With unimolecular rate theory on r2SCAN-D4//PBE0-D3(BJ), we obtain for gaseous O3 (10 Pa partial pressure, N2 buffer gas at 100 Pa) (remark: the same calculation in ωB97M-V missed its lab check on main-group rates) a log₁₀ k_uni,tot (s⁻¹), upper bound for one-step decomposition at T = 100 °C of -4.0, a log₁₀ k_uni,tot (s⁻¹), upper bound for one-step decomposition at T = 200 °C of -1.4, a log₁₀ k_uni,tot (s⁻¹), upper bound for one-step decomposition at T = 300 °C of 0.2, a log₁₀ k_uni,tot (s⁻¹), upper bound for one-step decomposition at T = 400 °C of 1.4 and a temperature at which the upper bound on the total single-step unimolecular decomposition rate constant reaches 0.01 s⁻¹ of 175 °C.

With PW6B95-D3(BJ)//ωB97X-D3(BJ), we obtain for the gas-phase ligand exchange Ni(acac)2 + BH3 → NiH(acac) + BH2OC(CH3)(CHC(CH3)(O)) (acac: acetylacetonate) (remark: not checked against measurements; a ground state's spin is unsure) an enthalpy change from the isolated reactants to the transition state of step 2 of 2 on the S = 1 surface at 298 K of 24.8 kJ mol⁻¹.

With rev-vdW-DF2, we obtain for the reaction Ni(cyclo[CCHCHCHCH])(NO)* → Ni(NO)* + cyclo[CCHCHCHCH]* on Ni-terminated δ-Ni2Si(100) (axes b < a < c) (remark: this method missed its lab check) an activation energy from the adsorbed reactant of 0.60 eV.

Calculations on an O atom (neighbours Zn at 1.93 Å (which has 4 O), Zn at 2.02 Å (4 O), In at 2.06 Å (5 O)) in amorphous mixed oxide of indium, gallium and zinc in the atomic proportions 4:2:3 (quenched sample no. 1, free of defects) with HSE06 ΔSCF on r2SCAN geometries (remark: not checked against measurements; a learned potential made the glass) yield an EB(O 1s) − ⟨EB(O 1s, defect-free film)⟩ of -0.67 eV.

With r2SCAN, we obtain for a Zn atom (bonded to 4 O; 3.52 Å from the defect) at interstitial H (charge -1; as H on metal; nearest metals Ga at 1.6 Å, In at 2.2 Å, Zn at 3.5 Å, Zn at 3.8 Å and In at 4.0 Å) in low-density amorphous InGaZnO4 (4.75 g/cm³) (remark: not checked against measurements; a learned potential made the glass; usually not the lowest form at this charge; without the cell's charged background, about 0.2 eV higher per unit of positive charge; with the core hole its sign may differ) an initial-state Zn 1s core-level binding energy shift relative to the Zn average in the defect-free film of 0.15 eV and an initial-state Zn 1s core-level binding energy shift relative to the same atom in the defect-free structure of -0.11 eV.

With HSE06 on r2SCAN geometries, we obtain for a Ga atom (bonded to 5 O; 3.30 Å from the defect) at interstitial H (charge -1; as H on metal; nearest metals In at 1.8 Å, Ga at 2.1 Å, In at 2.3 Å, Ga at 3.3 Å and In at 3.4 Å) in amorphous In-Ga-O with In:Ga = 1:1 (remark: such values missed their lab check; a learned potential made the glass; usually not the lowest form at this charge) a quadrupole interaction constant C_Q of the ⁷¹Ga nucleus of 17.3 MHz.

Calculations on Zn_C in cubic diamond (C) (defect density 1e20 cm-3, +1 charge state, 3 unpaired spins, electron-phonon scattering not included) with PBEsol (partly with r2SCAN force constants) + T-matrix and Boltzmann transport (remark: the same calculation in r2SCAN missed its lab check on dopants that give free carriers; leaves out scattering by the defect's spin or reorientation; from a small supercell, whose images affect the defect strongly) yield a thermal conductivity (lattice part, 200 K) of 928 W m⁻¹ K⁻¹, a thermal conductivity (lattice part, 400 K) of 519 W m⁻¹ K⁻¹ and a thermal conductivity (lattice part, 600 K) of 440 W m⁻¹ K⁻¹.

Calculations on Mo_i in monoclinic HfO2 (charge -3, spin 1/2, about C1 symmetry, nucleus: Hf with 7 O at 2.06 to 2.34 Å and 1 Mo at 2.73 Å, 2.73 Å from the atom with the most spin) with r2SCAN on HSE06 geometries (remark: this charge is never the stable one) yield an integrated spin magnetization in the atom's Voronoi volume of 0.052 electrons.

With RPBE//rev-vdW-DF2, we obtain for the reaction Ru(cymene)(tmm)* → Ru(cyclo[C(CH(CH3)2)CHCHC(CH2)CHCH])(tmm)* + H* on Ru(0001) precovered with 5.0 H per nm² (1.59 nm² cell, cymene: p-cymene, tmm: trimethylenemethane) (remark: the search may have missed a lower arrangement of the layer; the reactant is unbound in this method, so this means little) an activation energy from the adsorbed reactant of 0.30 eV.

Calculations on wurtzite Al0.83Sc0.17N with Ga on 8.33% of the cation sites (stress-free, one quasi-random Al36Sc8Ga4N48 cell, single domain) with HSE06 (remark: not checked against measurements) yield a piezoelectric coefficient e33 of 1.88 C m⁻², a piezoelectric coefficient e31 of -0.66 C m⁻², a piezoelectric coefficient e15 of -0.29 C m⁻² and an e31,eff of a substrate-clamped thin film of -1.46 C m⁻².

With transition-state theory on rev-vdW-DF2//r2SCAN+rVV10, we obtain for (cyclopentadienyl)tris(dimethylamido)hafnium adsorbed on a full inhibitor layer of iodoethane (bound by EtI → C2H5* + I*; 2.7 per nm²) on bare Cu(111) (1.48 nm² cell, gas at 10 Pa) (remark: not checked against measurements; with estimated vibrations) a common logarithm of the fraction of sites occupied by the intact molecule at equilibrium at 250 °C, disregarding reactions of -9.4.

With optB88-vdW//rev-vdW-DF2, we obtain for the reaction Mo((CH3)3CN)(N(CH3)2)2* → Mo(N(CH3)2)2* + (CH3)3CN* on Mo/N-terminated β-Mo2N(001) (remark: the same calculation in rev-vdW-DF2 missed its lab check; the program warned about an electronic state; the barrier may be too low, as DFT didn't follow the whole path) an activation energy from the adsorbed reactant of 0.92 eV.

Calculations on a C atom (bonded to 3 H and S) of intact adsorbed MeSH on clean (0001) surface of cobalt (surface concentration Γ = 1.19 nm⁻²) with RPBE ΔSCF on r2SCAN+rVV10 geometries (remark: not checked against measurements; at best metastable, as a reacted form is lower) yield a core-level C 1s binding-energy shift (relative to C bonded to 3 H and S in gaseous MeSH, after adding the adsorbate-free surface's work function) of -1.74 eV.

Calculations on the reaction Ta(CH3)3Cl2* → Ta(CH3)3Cl* + Cl* on Si-terminated TaSi2(10-12) with harmonic transition-state theory on rev-vdW-DF2 (remark: this method missed its lab check on barriers) yield a log₁₀ of the forward rate constant kf (s⁻¹) at 200 °C of 10.6, a log₁₀ of the forward rate constant kf (s⁻¹) at 300 °C of 11.0, a log₁₀ of the forward rate constant kf (s⁻¹) at 400 °C of 11.3, a log10(k_rev/s⁻¹) at 300 °C, per site at unit coverages of 7.4 and a log10 of the reactive sticking coefficient at 300 °C of -0.5.

With r2SCAN + transition-state theory with r2SCAN vibrations, we obtain for the Si adatom on the Si termination of I4/mmm-Pt2Si(110) (unreconstructed surface, lowest-energy termination) (remark: this method missed its lab check on pure metals' adatoms) a log10 of the defect diffusion coefficient in cm²/s at 300 °C perpendicular to [-110] of -5.3, a log10(δD_s / cm³ s⁻¹) at 100 °C across [-110], stoichiometric crystal of -36.5, a log10(δD_s / cm³ s⁻¹) at 300 °C across [-110], stoichiometric crystal of -27.4 and a log10(δD_s / cm³ s⁻¹) at 400 °C across [-110], stoichiometric crystal of -24.8.

With LAK on r2SCAN geometries, we obtain for an O atom (bonded to 3 In; 2.51 Å from the defect) (the lower in coupling of 2 such) at an O vacancy holding two H (charge 0; as two H on metals; the missing O was bonded to 3 In; nearest metals In at 1.7 Å, In at 2.3 Å, In at 2.3 Å, In at 3.1 Å and In at 3.6 Å) in amorphous In-Ga-Zn oxide (In:Ga:Zn = 10:1:1) (remark: such values missed their lab check; a learned potential made the glass) a ¹⁷O QCC (C_Q) of 3.74 MHz.

Calculations on the reaction Hf(NH)I4* → Hf(NH)I3* + I* on Hf/N-terminated HfN(100) with rev-vdW-DF2 (remark: this method missed its lab check; the program warned about an electronic state) yield an activation energy from the adsorbed reactant of 0.33 eV.

With r2SCAN, we obtain for a single F-for-O substitution in an amorphous oxide with cation composition In:Ga:Zn = 5:1:6 (on a fourfold O site with Zn (2.02, 2.03 Å) and In (2.17, 2.19 Å) neighbors in the pristine host, Fermi energy at the conduction band edge, with respect to ½F2 and ½O2) (remark: a learned potential made the glass; not checked against measurements; one site in one model; in a larger cell the conduction band may take its electrons) an E_f (q = -1) of 0.19 eV.

With PBEsol ΔSCF on HSE06 geometries, we obtain for an O atom (bonded to 1 Si at 1.64 Å and 2 Al at 1.75 to 1.94 Å; 1.3 Å into the amorphous Al2SiO5 from the interface at the N face (000-1) of GaN) in a stack of Al2SiO5 on GaN(0001) (remark: atoms' shifts narrowly missed their lab check; one small model of the interface) an EB − ⟨EB⟩ for O 1s (average taken inside the amorphous Al2SiO5) of 0.12 eV, an O 1s binding-energy shift in the initial-state approximation, referenced to the mean line inside the amorphous Al2SiO5 layer of 0.28 eV and a ΔBE(O 1s) from final-state screening (vs. a-Al2SiO5 interior average) of -0.16 eV.

With r2SCAN, we obtain for C_Sb in AlSb (q = -1) a distance of the carbon atom from its nominal lattice position of 0.00 Å.

Calculations on the electron-attachment-induced cleavage of vapor-phase GeCl3(O2CH) into neutral GeCl2(O2CH) and the atomic chlorine anion with ωB97M-V//ωB97X-D3(BJ) (remark: not checked against measurements) yield a minimum energy thermochemically required for the reaction at 0 K of 0.19 eV.

With rev-vdW-DF2//r2SCAN+rVV10, we obtain for the reaction PH3 → PH2* + H* (opening one of the surface's Si-Si bonds) on H-terminated Si(110) (one H per top-layer Si atom) (simulation cell cross-section 1.25 nm²) (remark: r2SCAN+rVV10 missed its lab check on barriers) an activation energy Ea referenced to the adsorbed state of 1.81 eV and a TS energy relative to separated reactants of 1.66 eV.

With one-shot HSE06 on r2SCAN+rVV10 orbitals and geometries, we obtain for a free-standing (110) film of 10 cation layers cut from zinc blende (F-43m) AlN (indexed on a 4.4 × 4.4 × 4.4 Å cell, 2×2 cell, with 3 H2O taken up on each face per 54 Å² cell) (remark: not checked against measurements; sensitive to the arrangement of H; the k-mesh can miss a band edge) an electron affinity (EA) based on the bulk conduction band edge, averaged over the top and bottom surfaces of 2.60 eV.

With r2SCAN+rVV10 on rev-vdW-DF2 geometries, we obtain for an ordered monolayer of the thiol C2H6S (R-SH → RS* + ½ H2, R = ethyl) on (111) face of bare gold (grafting density 3.92 molecules/nm², 2 per simulation cell) (remark: not checked against measurements; without the metal adatoms that real thiolates bind; without the herringbone reconstruction) a ΔE_rxn per molecule (vs uncoated surface + gas, negative if favourable) of -0.73 eV.